Computed values

Crystal	System	Method	Remark	E_bind vs. free atom (> 0 if bound) [eV]
isolated In adatom on monolayer-CH₃-covered Si(111), one CH₃ bonded to each top Si atom	no reaction with the surface	rev-vdW-DF2	the same calculation in r2SCAN+rVV10 missed its lab check	0.25
single In adatom on α-cristobalite SiO2(101) with 2.4 OSiMe3 and 2.4 OH per nm²	no reaction with the surface	r2SCAN+rVV10	this method missed its lab check; an atom lies within the surface	0.67